{"formula": "KAg₂SbSe₄", "sg": "I4̄2m", "xc": "rev-vdW-DF2", "remark": "without LO-TO splitting", "top optical phonon [cm⁻¹]": 225}